{"compound": "ZnBeMgTe3", "space_group": "P3m1", "system": "(11-20)-oriented surface, 6.4 Å film", "method": "MS0", "remark": "doubtful: it includes the strain energy of another functional's geometry", "surface energy σ [J m-2]": 0.33}
{"compound": "Ca2Pt2GaSn3", "space_group": "Cm", "system": "(010) surface, 8.7 Å film", "method": "PET-MAD-S 1.6 (machine-learned potential)", "surface energy σ [J m-2]": 0.98}
{"compound": "AlTi8Sb2", "space_group": "C2/m", "system": "(110)-oriented surface, 11.8 Å film", "method": "PET-MAD-S 1.6 (machine-learned potential)", "surface energy σ [J m-2]": 1.99}
{"compound": "YZrBi", "space_group": "P4/nmm", "system": "(100) surface, 4.3 Å film", "method": "r²SCAN", "surface energy σ [J m-2]": 1.26}